Relaxed structures from a DFT study of the etch step (*N)2ZrF2 + HCl(g) → (*N)ZrClF2 + *NH (HCl breaking the Zr-N back bond; once the site has reacted with 1 HF; Zr in place of the reacting Si atom; the site also has a dative bond to *NH; the site also has a dative bond to *NH2) on β-Si3N4(0001) with 6.0 NH2 and 6.0 NH per nm²

They can include metastable forms, forms that only their symmetry keeps from distorting, and reference structures, such as a clean host or a free molecule. Many lattices were held, and may come from another functional. Learned potentials proposed many of the starting structures, and made any amorphous part.

A slab (1 Cl, 2 F, 45 H, 68 N, 44 Si and 1 Zr atoms), relaxed in r2SCAN+rVV10 with the first 60 atoms held:
161
Lattice="13.1581 0 0 -6.5791 11.3953 0 0 0 25" pbc="T T F"
H 10.907 0.976 6
H 6.859 1.361 6
H 1.971 1.461 6
H 4.328 4.775 6
H 0.28 5.159 6
H 8.55 5.26 6
H -2.251 8.573 6
H 6.859 8.958 6
H 1.971 9.058 6
H 4.546 1.866 6.36
H -0.657 2.727 6.36
H 9.269 3.005 6.359
H -2.033 5.664 6.36
H 5.922 6.525 6.36
H 2.689 6.803 6.359
H 4.546 9.463 6.36
H -0.657 10.323 6.36
H -3.89 10.602 6.359
N 8.772 0 7.197
Si 10.487 0.212 7.197
Si 7.731 1.379 7.197
Si 1.52 2.207 7.197
N -0.203 2.392 7.197
N 4.609 2.426 7.197
N 8.752 2.779 7.197
N 2.193 3.798 7.197
Si 3.908 4.011 7.197
Si 1.152 5.177 7.197
Si 8.099 6.006 7.197
N -1.97 6.225 7.197
N 6.376 6.191 7.197
N 2.173 6.577 7.197
N -4.386 7.597 7.197
Si -2.672 7.809 7.197
Si 7.731 8.975 7.197
Si 1.52 9.804 7.197
N -0.203 9.989 7.197
N 4.609 10.023 7.197
N -4.406 10.375 7.197
N 4.386 0 8.649
N 10.985 1.02 8.649
N 1.97 1.372 8.649
N 6.783 1.406 8.649
Si 5.059 1.591 8.649
Si -1.152 2.42 8.649
Si 9.251 3.586 8.649
N -2.193 3.799 8.649
N 4.406 4.818 8.649
N 0.203 5.205 8.649
N 8.549 5.171 8.649
Si -1.52 5.389 8.649
Si 5.427 6.218 8.649
Si 2.672 7.384 8.649
N 4.386 7.597 8.649
N -2.173 8.617 8.649
N 1.97 8.969 8.649
N 6.782 9.003 8.649
Si 5.059 9.188 8.649
Si -1.152 10.017 8.649
Si -3.908 11.183 8.649
N 8.777 0.018 10.13
Si 10.499 0.21 10.115
Si 7.733 1.402 10.108
Si 1.512 2.197 10.122
N -0.222 2.408 10.109
N 4.611 2.414 10.088
N 8.752 2.808 10.102
N 2.195 3.793 10.147
Si 3.912 4.002 10.114
Si 1.161 5.182 10.115
Si 8.074 5.997 10.104
N -1.944 6.217 10.096
N 6.353 6.19 10.101
N 2.175 6.594 10.101
N 8.77 7.579 10.133
Si -2.665 7.791 10.097
Si 7.742 8.962 10.083
Si 1.523 9.813 10.104
N -0.201 9.973 10.077
N 4.626 10.019 10.099
N -4.362 10.319 10.053
N 1.949 1.279 11.48
Si 5.06 1.562 11.526
Si -1.191 2.433 11.544
Si -1.145 9.982 11.523
Si -3.859 11.17 11.455
N 11.01 0.994 11.594
N 6.786 1.453 11.567
Si 9.23 3.628 11.56
N 10.946 3.823 11.617
N 4.411 4.783 11.585
N 0.236 5.195 11.591
N 8.515 5.201 11.575
Si -1.486 5.396 11.558
Si 5.398 6.204 11.563
Si 2.665 7.424 11.555
N 4.388 7.606 11.611
N -2.171 8.592 11.551
N 1.959 8.998 11.564
N 6.816 9.059 11.564
Si 5.077 9.185 11.556
N -2.159 11.362 11.557
N 4.364 2.338 12.882
N 8.75 2.743 12.944
N -2.035 6.251 12.932
N 6.42 6.306 12.927
N 2.19 6.566 12.945
N -0.181 10.013 12.914
N -4.326 10.423 12.939
Si 10.458 0.184 13.049
Si 7.722 1.373 13.03
N -0.273 2.508 13.042
Si 8.1 6.061 13.027
Si -2.652 7.832 13.029
Si 7.813 9.045 12.955
N 4.597 10.034 12.958
N 8.756 0.002 13.132
Si 3.905 3.998 13.08
Si 1.196 5.187 13.069
Si 1.504 9.81 13.05
N -4.378 7.657 13.194
N 2.215 3.845 13.342
H -0.363 3.452 13.447
Zr 1.875 1.767 13.512
H -2.432 5.621 13.629
H -3.542 10.318 13.59
H -0.581 10.614 13.63
H -0.837 1.973 13.709
H 9.48 2.762 13.653
H 2.83 6.737 13.722
H 5.929 6.703 13.735
H 4.378 9.39 13.724
H 4.642 1.889 13.752
N 6.745 1.354 14.444
H 5.636 4.817 14.415
N 0.13 5.149 14.428
N 8.64 5.233 14.439
N -2.216 8.724 14.436
N 10.892 0.983 14.518
N 4.676 4.514 14.51
H -0.544 5.891 14.548
N 6.956 9.344 14.54
H 8.326 4.278 14.556
H 1.387 8.12 14.632
H -1.24 8.923 14.609
N 1.753 9.062 14.561
H 6.77 10.364 14.603
F 0.546 0.676 14.668
H 6.289 2.183 14.804
H 6.091 8.787 14.801
H 11.774 0.75 14.966
F 3.094 1.198 14.959
H 2.659 9.061 15.019
H 4.208 5.172 15.122
H 7.032 0.745 15.198
H 10.152 1.021 15.205
H 0.57 4.891 15.301
H 8.534 5.749 15.304
H -2.678 8.433 15.288
H 7.639 9.15 15.274
Cl 4.606 7.694 15.432

A slab (2 F, 44 H, 68 N, 44 Si and 1 Zr atoms), relaxed in r2SCAN+rVV10 with the first 60 atoms held:
159
Lattice="13.1581 0 0 -6.5791 11.3953 0 0 0 25" pbc="T T F"
H 10.907 0.976 6
H 6.859 1.361 6
H 1.971 1.461 6
H 4.328 4.775 6
H 0.28 5.159 6
H 8.55 5.26 6
H -2.251 8.573 6
H 6.859 8.958 6
H 1.971 9.058 6
H 4.546 1.866 6.36
H -0.657 2.727 6.36
H 9.269 3.005 6.359
H -2.033 5.664 6.36
H 5.922 6.525 6.36
H 2.689 6.803 6.359
H 4.546 9.463 6.36
H -0.657 10.323 6.36
H -3.89 10.602 6.359
N 8.772 0 7.197
Si 10.487 0.212 7.197
Si 7.731 1.379 7.197
Si 1.52 2.207 7.197
N -0.203 2.392 7.197
N 4.609 2.426 7.197
N 8.752 2.779 7.197
N 2.193 3.798 7.197
Si 3.908 4.011 7.197
Si 1.152 5.177 7.197
Si 8.099 6.006 7.197
N -1.97 6.225 7.197
N 6.376 6.191 7.197
N 2.173 6.577 7.197
N -4.386 7.597 7.197
Si -2.672 7.809 7.197
Si 7.731 8.975 7.197
Si 1.52 9.804 7.197
N -0.203 9.989 7.197
N 4.609 10.023 7.197
N -4.406 10.375 7.197
N 4.386 0 8.649
N 10.985 1.02 8.649
N 1.97 1.372 8.649
N 6.783 1.406 8.649
Si 5.059 1.591 8.649
Si -1.152 2.42 8.649
Si 9.251 3.586 8.649
N -2.193 3.799 8.649
N 4.406 4.818 8.649
N 0.203 5.205 8.649
N 8.549 5.171 8.649
Si -1.52 5.389 8.649
Si 5.427 6.218 8.649
Si 2.672 7.384 8.649
N 4.386 7.597 8.649
N -2.173 8.617 8.649
N 1.97 8.969 8.649
N 6.782 9.003 8.649
Si 5.059 9.188 8.649
Si -1.152 10.017 8.649
Si -3.908 11.183 8.649
N 8.775 0.011 10.128
Si 10.495 0.209 10.11
Si 7.734 1.397 10.105
Si 1.512 2.193 10.126
N -0.223 2.409 10.109
N 4.615 2.414 10.093
N 8.749 2.805 10.1
N 2.193 3.791 10.145
Si 3.909 4 10.108
Si 1.161 5.181 10.111
Si 8.077 6.001 10.099
N -1.947 6.223 10.091
N 6.354 6.184 10.098
N 2.179 6.591 10.098
N 8.77 7.58 10.124
Si -2.67 7.798 10.096
Si 7.741 8.965 10.096
Si 1.519 9.809 10.102
N -0.205 9.978 10.083
N 4.621 10.017 10.1
N -4.358 10.322 10.061
N 1.948 1.281 11.488
Si 5.065 1.572 11.539
Si -1.202 2.44 11.534
N -2.178 8.605 11.547
Si -1.141 9.986 11.538
Si -3.869 11.164 11.478
N 10.982 1.017 11.579
N 6.789 1.44 11.563
Si 9.225 3.627 11.556
N 10.94 3.831 11.617
N 4.398 4.793 11.575
N 0.224 5.195 11.579
N 8.514 5.198 11.567
Si -1.496 5.405 11.553
Si 5.406 6.199 11.558
Si 2.674 7.413 11.554
N 4.397 7.599 11.631
N 1.966 8.985 11.556
N 6.822 9.046 11.568
Si 5.093 9.185 11.552
N -2.161 11.369 11.601
N 4.434 2.394 12.9
N 8.738 2.746 12.942
N -2.031 6.268 12.926
N 6.423 6.26 12.935
N 2.191 6.54 12.941
N -0.154 9.983 12.922
N 4.599 10.061 12.924
Si 10.459 0.194 13.036
Si 7.722 1.369 13.022
N -0.302 2.494 13.044
Si 3.866 4.017 13.048
Si 8.117 6.07 13.013
Si -2.671 7.846 13.022
Si 7.75 9.053 13.038
Si 1.537 9.802 13.037
N -4.377 10.455 12.974
N 8.759 0.005 13.137
Si 1.177 5.165 13.05
N -4.384 7.664 13.172
N 2.184 3.811 13.315
H -0.372 3.441 13.445
Zr 1.813 1.729 13.531
H -2.424 5.635 13.622
H 2.946 6.507 13.626
H 6.022 6.871 13.642
H -3.593 10.328 13.623
H -0.553 10.57 13.65
H -0.899 1.981 13.704
H 9.455 2.791 13.662
H 4.559 1.876 13.765
H 4.812 9.56 13.78
N 6.754 1.327 14.444
N 4.449 4.845 14.444
N 0.111 5.136 14.412
N 8.672 5.241 14.426
N -2.233 8.737 14.427
N 10.922 0.951 14.517
H 5.44 5.024 14.533
H -0.547 5.893 14.533
N 1.885 9.043 14.534
N 6.788 9.091 14.482
H 8.317 4.309 14.593
H 1.728 8.045 14.583
H -1.258 8.885 14.648
F 0.549 0.744 14.779
H 6.256 2.139 14.778
H 6.663 10.045 14.817
H 11.819 0.732 14.945
F 3.119 1.373 14.995
H 2.747 9.283 15.004
H 7.086 0.761 15.212
H 10.196 1.055 15.21
H 7.211 8.554 15.23
H 4.044 4.519 15.312
H 0.547 4.868 15.284
H 8.679 5.789 15.276
H -2.777 8.545 15.257

A slab (1 Cl, 2 F, 45 H, 68 N, 44 Si and 1 Zr atoms), relaxed in r2SCAN+rVV10 with the first 60 atoms held:
161
Lattice="13.1581 0 0 -6.5791 11.3953 0 0 0 25" pbc="T T F"
H 10.907 0.976 6
H 6.859 1.361 6
H 1.971 1.461 6
H 4.328 4.775 6
H 0.28 5.159 6
H 8.55 5.26 6
H -2.251 8.573 6
H 6.859 8.958 6
H 1.971 9.058 6
H 4.546 1.866 6.36
H -0.657 2.727 6.36
H 9.269 3.005 6.359
H -2.033 5.664 6.36
H 5.922 6.525 6.36
H 2.689 6.803 6.359
H 4.546 9.463 6.36
H -0.657 10.323 6.36
H -3.89 10.602 6.359
N 8.772 0 7.197
Si 10.487 0.212 7.197
Si 7.731 1.379 7.197
Si 1.52 2.207 7.197
N -0.203 2.392 7.197
N 4.609 2.426 7.197
N 8.752 2.779 7.197
N 2.193 3.798 7.197
Si 3.908 4.011 7.197
Si 1.152 5.177 7.197
Si 8.099 6.006 7.197
N -1.97 6.225 7.197
N 6.376 6.191 7.197
N 2.173 6.577 7.197
N -4.386 7.597 7.197
Si -2.672 7.809 7.197
Si 7.731 8.975 7.197
Si 1.52 9.804 7.197
N -0.203 9.989 7.197
N 4.609 10.023 7.197
N -4.406 10.375 7.197
N 4.386 0 8.649
N 10.985 1.02 8.649
N 1.97 1.372 8.649
N 6.783 1.406 8.649
Si 5.059 1.591 8.649
Si -1.152 2.42 8.649
Si 9.251 3.586 8.649
N -2.193 3.799 8.649
N 4.406 4.818 8.649
N 0.203 5.205 8.649
N 8.549 5.171 8.649
Si -1.52 5.389 8.649
Si 5.427 6.218 8.649
Si 2.672 7.384 8.649
N 4.386 7.597 8.649
N -2.173 8.617 8.649
N 1.97 8.969 8.649
N 6.782 9.003 8.649
Si 5.059 9.188 8.649
Si -1.152 10.017 8.649
Si -3.908 11.183 8.649
N 8.78 0.008 10.119
Si 10.5 0.203 10.11
Si 7.743 1.393 10.098
Si 1.504 2.193 10.126
N -0.228 2.411 10.113
N 4.617 2.418 10.089
N 8.752 2.804 10.101
N 2.191 3.79 10.146
Si 3.903 3.997 10.09
Si 1.156 5.183 10.113
Si 8.078 6.002 10.099
N -1.946 6.222 10.094
N 6.352 6.18 10.101
N 2.178 6.588 10.101
N 8.766 7.581 10.11
Si -2.675 7.797 10.093
Si 7.736 8.967 10.106
Si 1.518 9.808 10.104
N -0.206 9.982 10.082
N 4.626 10.015 10.101
N -4.364 10.33 10.066
N 1.938 1.294 11.499
Si 5.084 1.563 11.521
Si -1.213 2.438 11.539
N -2.19 8.611 11.539
Si -1.152 9.985 11.532
Si -3.876 11.175 11.481
N 10.992 1.002 11.585
N 6.798 1.432 11.551
Si 9.215 3.63 11.562
N 10.932 3.833 11.624
N 4.388 4.797 11.562
N 0.225 5.184 11.585
N 8.503 5.199 11.57
Si -1.499 5.408 11.561
Si 5.404 6.211 11.556
Si 2.672 7.419 11.555
N 4.395 7.603 11.614
N 1.958 8.986 11.559
N 6.823 9.054 11.582
Si 5.097 9.186 11.561
N -2.168 11.377 11.592
N 4.498 2.405 12.886
N -2.026 6.28 12.933
N 2.201 6.533 12.933
N -0.178 9.988 12.917
N 4.566 10.033 12.937
Si 10.452 0.177 13.038
Si 7.72 1.357 13.017
N 8.723 2.748 12.95
Si 3.816 3.961 12.951
Si 8.101 6.082 13.014
N 6.39 6.22 12.959
Si -2.693 7.852 13.014
Si 1.51 9.8 13.044
N -4.386 10.502 12.996
N -0.33 2.495 13.064
Si 1.178 5.177 13.059
N -4.403 7.67 13.11
Si 7.744 9.08 13.08
N 2.175 11.393 13.113
N 2.178 3.803 13.324
Zr 1.739 1.691 13.549
H -0.372 3.45 13.451
H -2.437 5.655 13.628
H -3.591 10.337 13.625
H -0.573 10.579 13.643
H 4.475 1.839 13.73
H -0.965 2.014 13.724
H 9.446 2.779 13.665
H 5.955 6.768 13.707
H 2.734 6.804 13.762
H 4.609 9.47 13.784
H 5.639 4.634 14.335
N 6.759 1.266 14.442
N 0.127 5.146 14.424
N 8.67 5.274 14.432
N -2.302 8.762 14.418
N 10.906 0.967 14.507
N 4.625 4.595 14.48
H -0.558 5.881 14.532
H 8.37 4.323 14.595
N 1.759 9.064 14.56
N 6.98 9.214 14.58
H 1.279 8.182 14.69
H -1.346 8.933 14.69
F 0.532 0.769 14.843
H 6.227 2.038 14.809
H 4.381 5.573 14.829
H 6.767 10.155 14.89
H 11.779 0.692 14.953
F 3.124 1.517 14.986
H 6.358 8.532 14.999
H 2.684 8.96 14.966
H 7.118 0.683 15.186
H 10.17 1.022 15.198
H 4.394 3.941 15.231
H -2.913 8.636 15.214
H 0.564 4.9 15.303
H 8.629 5.825 15.28
Cl 4.393 7.386 15.502

A slab (2 F, 44 H, 68 N, 44 Si and 1 Zr atoms), relaxed in r2SCAN+rVV10 with the first 60 atoms held:
159
Lattice="13.1581 0 0 -6.5791 11.3953 0 0 0 25" pbc="T T F"
H 10.907 0.976 6
H 6.859 1.361 6
H 1.971 1.461 6
H 4.328 4.775 6
H 0.28 5.159 6
H 8.55 5.26 6
H -2.251 8.573 6
H 6.859 8.958 6
H 1.971 9.058 6
H 4.546 1.866 6.36
H -0.657 2.727 6.36
H 9.269 3.005 6.359
H -2.033 5.664 6.36
H 5.922 6.525 6.36
H 2.689 6.803 6.359
H 4.546 9.463 6.36
H -0.657 10.323 6.36
H -3.89 10.602 6.359
N 8.772 0 7.197
Si 10.487 0.212 7.197
Si 7.731 1.379 7.197
Si 1.52 2.207 7.197
N -0.203 2.392 7.197
N 4.609 2.426 7.197
N 8.752 2.779 7.197
N 2.193 3.798 7.197
Si 3.908 4.011 7.197
Si 1.152 5.177 7.197
Si 8.099 6.006 7.197
N -1.97 6.225 7.197
N 6.376 6.191 7.197
N 2.173 6.577 7.197
N -4.386 7.597 7.197
Si -2.672 7.809 7.197
Si 7.731 8.975 7.197
Si 1.52 9.804 7.197
N -0.203 9.989 7.197
N 4.609 10.023 7.197
N -4.406 10.375 7.197
N 4.386 0 8.649
N 10.985 1.02 8.649
N 1.97 1.372 8.649
N 6.783 1.406 8.649
Si 5.059 1.591 8.649
Si -1.152 2.42 8.649
Si 9.251 3.586 8.649
N -2.193 3.799 8.649
N 4.406 4.818 8.649
N 0.203 5.205 8.649
N 8.549 5.171 8.649
Si -1.52 5.389 8.649
Si 5.427 6.218 8.649
Si 2.672 7.384 8.649
N 4.386 7.597 8.649
N -2.173 8.617 8.649
N 1.97 8.969 8.649
N 6.782 9.003 8.649
Si 5.059 9.188 8.649
Si -1.152 10.017 8.649
Si -3.908 11.183 8.649
N 8.775 0.011 10.126
Si 10.495 0.209 10.109
Si 7.734 1.397 10.104
Si 1.512 2.193 10.126
N -0.223 2.409 10.109
N 4.614 2.414 10.093
N 8.749 2.805 10.1
N 2.193 3.791 10.145
Si 3.909 4 10.108
Si 1.16 5.181 10.111
Si 8.077 6.001 10.099
N -1.949 6.222 10.091
N 6.354 6.184 10.097
N 2.179 6.59 10.098
N 8.77 7.58 10.125
Si -2.67 7.798 10.096
Si 7.74 8.965 10.097
Si 1.519 9.809 10.101
N -0.204 9.978 10.083
N 4.621 10.017 10.1
N -4.358 10.323 10.061
N 1.949 1.282 11.489
Si 5.066 1.571 11.539
Si -1.202 2.44 11.534
N -2.179 8.605 11.547
Si -1.141 9.984 11.539
Si -3.868 11.165 11.478
N 10.982 1.017 11.579
N 6.79 1.44 11.562
Si 9.225 3.627 11.556
N 10.94 3.832 11.618
N 4.398 4.792 11.575
N 0.224 5.195 11.579
N 8.513 5.198 11.567
Si -1.497 5.406 11.553
Si 5.406 6.199 11.557
Si 2.674 7.413 11.554
N 4.397 7.599 11.628
N 1.969 8.986 11.555
N 6.822 9.047 11.569
Si 5.092 9.184 11.552
N -2.161 11.369 11.601
N 4.435 2.394 12.9
N 8.739 2.746 12.943
N -2.032 6.269 12.927
N 6.422 6.26 12.934
N 2.19 6.54 12.94
N -0.153 9.982 12.923
N 4.596 10.058 12.925
Si 10.46 0.193 13.035
Si 7.723 1.369 13.021
N -0.301 2.494 13.043
Si 3.867 4.017 13.048
Si 1.177 5.166 13.05
Si 8.116 6.07 13.013
Si -2.673 7.846 13.022
Si 7.75 9.054 13.039
Si 1.539 9.802 13.037
N -4.378 10.457 12.975
N 8.76 0.005 13.133
N -4.386 7.664 13.172
N 2.184 3.811 13.314
H -0.371 3.441 13.445
Zr 1.815 1.73 13.533
H -2.426 5.636 13.622
H 2.94 6.514 13.631
H 6.014 6.859 13.647
H -3.594 10.328 13.623
H -0.55 10.575 13.648
H -0.897 1.981 13.704
H 9.461 2.784 13.659
H 4.563 1.877 13.765
H 4.846 9.575 13.782
N 6.756 1.322 14.445
N 4.451 4.839 14.448
N 0.112 5.138 14.411
N 8.67 5.242 14.426
N -2.235 8.74 14.426
N 10.923 0.953 14.515
H 5.443 5.01 14.539
H -0.548 5.893 14.531
N 1.88 9.045 14.537
N 6.788 9.099 14.483
H 8.325 4.306 14.589
H 1.686 8.052 14.584
H -1.262 8.896 14.644
F 0.551 0.744 14.78
H 6.259 2.132 14.783
H 6.686 10.053 14.828
H 11.82 0.732 14.942
F 3.12 1.379 14.999
H 2.769 9.237 14.978
H 7.092 0.752 15.209
H 10.196 1.041 15.21
H 7.189 8.542 15.228
H 4.049 4.498 15.312
H 0.545 4.869 15.284
H 8.679 5.787 15.278
H -2.778 8.552 15.258

A slab (1 Cl, 2 F, 45 H, 68 N, 44 Si and 1 Zr atoms), relaxed in r2SCAN+rVV10 with the first 60 atoms held:
161
Lattice="13.1581 0 0 -6.5791 11.3953 0 0 0 25" pbc="T T F"
H 10.907 0.976 6
H 6.859 1.361 6
H 1.971 1.461 6
H 4.328 4.775 6
H 0.28 5.159 6
H 8.55 5.26 6
H -2.251 8.573 6
H 6.859 8.958 6
H 1.971 9.058 6
H 4.546 1.866 6.36
H -0.657 2.727 6.36
H 9.269 3.005 6.359
H -2.033 5.664 6.36
H 5.922 6.525 6.36
H 2.689 6.803 6.359
H 4.546 9.463 6.36
H -0.657 10.323 6.36
H -3.89 10.602 6.359
N 8.772 0 7.197
Si 10.487 0.212 7.197
Si 7.731 1.379 7.197
Si 1.52 2.207 7.197
N -0.203 2.392 7.197
N 4.609 2.426 7.197
N 8.752 2.779 7.197
N 2.193 3.798 7.197
Si 3.908 4.011 7.197
Si 1.152 5.177 7.197
Si 8.099 6.006 7.197
N -1.97 6.225 7.197
N 6.376 6.191 7.197
N 2.173 6.577 7.197
N -4.386 7.597 7.197
Si -2.672 7.809 7.197
Si 7.731 8.975 7.197
Si 1.52 9.804 7.197
N -0.203 9.989 7.197
N 4.609 10.023 7.197
N -4.406 10.375 7.197
N 4.386 0 8.649
N 10.985 1.02 8.649
N 1.97 1.372 8.649
N 6.783 1.406 8.649
Si 5.059 1.591 8.649
Si -1.152 2.42 8.649
Si 9.251 3.586 8.649
N -2.193 3.799 8.649
N 4.406 4.818 8.649
N 0.203 5.205 8.649
N 8.549 5.171 8.649
Si -1.52 5.389 8.649
Si 5.427 6.218 8.649
Si 2.672 7.384 8.649
N 4.386 7.597 8.649
N -2.173 8.617 8.649
N 1.97 8.969 8.649
N 6.782 9.003 8.649
Si 5.059 9.188 8.649
Si -1.152 10.017 8.649
Si -3.908 11.183 8.649
N 8.77 0.012 10.121
Si 10.491 0.208 10.11
Si 7.734 1.402 10.108
Si 1.511 2.186 10.13
N -0.222 2.409 10.108
N 4.612 2.413 10.093
N 8.753 2.808 10.107
Si 3.912 3.998 10.108
Si 1.165 5.177 10.101
Si 8.083 6.001 10.107
N -1.94 6.224 10.097
N 6.357 6.178 10.092
N 2.176 6.59 10.097
N 8.774 7.581 10.114
Si -2.669 7.801 10.098
Si 7.744 8.965 10.095
Si 1.513 9.814 10.098
N -0.208 9.979 10.084
N 4.622 10.019 10.095
N -4.354 10.323 10.061
N 2.192 3.789 10.154
N 1.95 1.28 11.496
Si 5.066 1.569 11.538
Si -1.207 2.424 11.53
Si 5.405 6.208 11.545
Si 2.69 7.434 11.534
Si 5.105 9.198 11.55
Si -1.139 9.982 11.544
Si -3.87 11.158 11.483
N 10.978 1.008 11.576
N 6.788 1.448 11.566
Si 9.227 3.635 11.567
N -2.206 3.827 11.614
N 4.39 4.798 11.576
N 0.229 5.195 11.589
N 8.528 5.21 11.578
Si -1.506 5.399 11.554
N 4.402 7.612 11.609
N -2.164 8.593 11.553
N 1.953 8.983 11.553
N 6.83 9.052 11.564
N -2.161 11.367 11.603
N 4.415 2.39 12.897
N 8.749 2.755 12.949
N 6.405 6.272 12.913
N 2.241 6.553 12.935
N -0.152 9.987 12.93
N 4.596 10.062 12.917
Si 7.728 1.388 13.028
N -0.296 2.446 13.043
Si 1.249 5.175 12.977
Si 8.091 6.071 13.045
N -1.992 6.257 12.954
Si -2.668 7.834 13.029
Si 7.754 9.036 13.042
Si 1.544 9.814 13.031
N -4.375 10.446 12.979
N 8.748 0.016 13.116
Si 10.455 0.197 13.056
Si 3.886 4.022 13.057
N -4.369 7.653 13.136
N 2.188 3.834 13.359
Zr 1.847 1.724 13.548
H -0.77 1.728 13.613
H -0.61 3.266 13.568
H 3.043 6.453 13.56
H 6.018 6.881 13.63
H -3.591 10.309 13.627
H -0.532 10.612 13.639
H -2.259 5.615 13.705
H 4.586 1.888 13.766
H 9.315 2.987 13.763
H 4.637 9.498 13.758
H -0.255 6.432 14.325
N 6.744 1.341 14.443
N 4.464 4.854 14.448
N -2.23 8.716 14.435
H 5.445 5.09 14.527
N 0.262 5.563 14.493
H 2.105 8.058 14.549
N 6.788 8.996 14.471
N 1.978 9.056 14.504
N 10.969 0.796 14.563
H 7.935 4.389 14.64
N 8.332 5.317 14.555
H -1.269 8.952 14.631
F 0.626 0.73 14.783
H 6.276 2.176 14.769
H 6.563 9.912 14.845
H 11.89 0.573 14.926
H -0.478 4.887 14.861
F 3.159 1.416 15.006
H 10.63 1.646 15
H 9.229 5.3 15.027
H 2.607 9.552 15.118
H 7.161 0.86 15.23
H 7.216 8.442 15.204
H 4.092 4.502 15.322
H 0.925 5.711 15.253
H -2.755 8.515 15.275
Cl -2.042 3.952 15.483

A slab (2 F, 44 H, 68 N, 44 Si and 1 Zr atoms), relaxed in r2SCAN+rVV10 with the first 60 atoms held:
159
Lattice="13.1581 0 0 -6.5791 11.3953 0 0 0 25" pbc="T T F"
H 10.907 0.976 6
H 6.859 1.361 6
H 1.971 1.461 6
H 4.328 4.775 6
H 0.28 5.159 6
H 8.55 5.26 6
H -2.251 8.573 6
H 6.859 8.958 6
H 1.971 9.058 6
H 4.546 1.866 6.36
H -0.657 2.727 6.36
H 9.269 3.005 6.359
H -2.033 5.664 6.36
H 5.922 6.525 6.36
H 2.689 6.803 6.359
H 4.546 9.463 6.36
H -0.657 10.323 6.36
H -3.89 10.602 6.359
N 8.772 0 7.197
Si 10.487 0.212 7.197
Si 7.731 1.379 7.197
Si 1.52 2.207 7.197
N -0.203 2.392 7.197
N 4.609 2.426 7.197
N 8.752 2.779 7.197
N 2.193 3.798 7.197
Si 3.908 4.011 7.197
Si 1.152 5.177 7.197
Si 8.099 6.006 7.197
N -1.97 6.225 7.197
N 6.376 6.191 7.197
N 2.173 6.577 7.197
N -4.386 7.597 7.197
Si -2.672 7.809 7.197
Si 7.731 8.975 7.197
Si 1.52 9.804 7.197
N -0.203 9.989 7.197
N 4.609 10.023 7.197
N -4.406 10.375 7.197
N 4.386 0 8.649
N 10.985 1.02 8.649
N 1.97 1.372 8.649
N 6.783 1.406 8.649
Si 5.059 1.591 8.649
Si -1.152 2.42 8.649
Si 9.251 3.586 8.649
N -2.193 3.799 8.649
N 4.406 4.818 8.649
N 0.203 5.205 8.649
N 8.549 5.171 8.649
Si -1.52 5.389 8.649
Si 5.427 6.218 8.649
Si 2.672 7.384 8.649
N 4.386 7.597 8.649
N -2.173 8.617 8.649
N 1.97 8.969 8.649
N 6.782 9.003 8.649
Si 5.059 9.188 8.649
Si -1.152 10.017 8.649
Si -3.908 11.183 8.649
N 8.775 0.01 10.13
Si 10.496 0.208 10.11
Si 7.734 1.397 10.105
Si 1.512 2.193 10.127
N -0.223 2.409 10.108
N 4.615 2.414 10.092
N 8.749 2.804 10.1
N 2.193 3.792 10.145
Si 3.909 4 10.108
Si 1.16 5.181 10.111
Si 8.077 6.002 10.099
N -1.947 6.222 10.091
N 6.354 6.185 10.098
N 2.179 6.591 10.099
N 8.77 7.58 10.124
Si -2.67 7.798 10.096
Si 7.742 8.965 10.095
Si 1.518 9.808 10.102
N -0.205 9.979 10.083
N 4.622 10.017 10.099
N -4.357 10.322 10.061
N 1.947 1.282 11.489
Si 5.065 1.572 11.539
Si -1.202 2.44 11.533
N -2.178 8.605 11.547
Si -1.143 9.986 11.537
Si -3.871 11.164 11.479
N 10.985 1.014 11.581
N 6.789 1.439 11.562
Si 9.225 3.627 11.555
N 10.939 3.831 11.616
N 4.398 4.794 11.574
N 0.224 5.195 11.579
N 8.515 5.198 11.567
Si -1.497 5.405 11.553
Si 5.407 6.2 11.559
Si 2.674 7.413 11.556
N 4.397 7.602 11.636
N 1.964 8.985 11.557
N 6.822 9.048 11.566
Si 5.095 9.186 11.551
N -2.163 11.37 11.601
N 4.434 2.395 12.898
N 8.739 2.745 12.941
N -2.031 6.268 12.927
N 6.424 6.26 12.935
N 2.192 6.54 12.943
N -0.154 9.986 12.919
N 4.603 10.066 12.922
Si 10.457 0.197 13.037
Si 7.719 1.371 13.023
N -0.303 2.494 13.042
Si 3.866 4.018 13.047
Si 8.118 6.07 13.013
Si -2.671 7.846 13.022
Si 7.746 9.052 13.039
Si 1.536 9.803 13.037
N -4.382 10.455 12.976
N 8.756 0.006 13.144
Si 1.176 5.165 13.051
N -4.384 7.665 13.173
N 2.184 3.81 13.313
H -0.375 3.44 13.446
Zr 1.811 1.73 13.534
H -2.424 5.636 13.625
H 2.953 6.494 13.621
H 6.035 6.89 13.633
H -3.599 10.33 13.626
H -0.897 1.978 13.702
H 9.45 2.797 13.665
H -0.558 10.565 13.65
H 4.554 1.876 13.763
H 4.669 9.507 13.765
N 6.75 1.334 14.444
N 4.448 4.849 14.44
N 0.111 5.133 14.412
N 8.673 5.24 14.428
N -2.227 8.736 14.426
N 10.921 0.951 14.518
H 5.437 5.043 14.52
H -0.547 5.889 14.535
N 1.903 9.042 14.527
N 6.778 9.054 14.477
H 8.312 4.31 14.59
H 1.801 8.039 14.59
H -1.25 8.874 14.644
F 0.549 0.762 14.789
H 6.247 2.143 14.775
H 6.553 9.998 14.785
H 11.818 0.739 14.948
F 3.122 1.372 14.992
H 2.688 9.369 15.069
H 7.072 0.762 15.212
H 10.197 1.084 15.209
H 7.26 8.591 15.24
H 4.053 4.517 15.311
H 0.55 4.865 15.283
H 8.656 5.789 15.277
H -2.769 8.547 15.258
